DFT results

compound & symmetry & system & method & remark & result \\
\hline
LaSb & P4/mmm & (110) surface, 8.8 Å film & HSE06 & doubtful & average DOS within approximately ±0.2 eV of the Fermi level 0.334 states/eV per atom \\
trigonal ZrNb$_3$Al$_2$C$_2$ & P3m1, trigonal & - & TM & doubtful: it includes the strain energy of another functional's geometry & formation energy -0.64 eV per atom \\
AgTlO2 & R-3m & - & SevenNet-l3i5 (machine-learned potential) & - & arithmetic mean of the Voigt and Reuss shear moduli 19.29 GPa; VRH Young's modulus 54.14 GPa; elastic stiffness constant C$_{11}$ 112.2 GPa; elastic stiffness constant C$_{12}$ 65.07 GPa; elastic stiffness constant C$_{13}$ 74.70 GPa; elastic stiffness constant C$_{33}$ 233.8 GPa \\
orthorhombic CaNbBi$_2$O$_8$ & Cmmm, orthorhombic & (010) surface plane, 10.7 Å film & mTASK & - & work function Φ 5.51 eV \\
orthorhombic FePtCu & Imm2, orthorhombic & (100) surface plane, 4.0 Å film & HSE06 & - & net magnetic moment μ 1.31 μ_B/atom \\
NbRuCo & - & slab model of the (11$\bar{2}$0) surface, about 8 Å thick, with Ni for the outermost Co & PBEsol & - & average DOS within approximately ±0.2 eV of the Fermi level 0.901 states/eV per atom \\
YAu2 & I4/mmm & In substituting for Au, 1 in 18 & PBEsol & - & average DOS within approximately ±0.4 eV of the Fermi level 0.348 states/eV per atom \\
monoclinic Zr$_2$Ti$_2$N$_3$ & C2/m, monoclinic & (001) surface plane, 5.1 Å film & r2SCAN+SOC & doubtful: it includes the strain energy of another functional's geometry & surface formation energy 2.15 J/m^2 \\